Calculated properties

r2SCAN hyperfine tensor gives NV⁻ in strained 3C-SiC (back-site C, ε = (−1.1, −2, −2)%) a dipolar coupling constant b for ¹³C on site C1 of 31.7 MHz.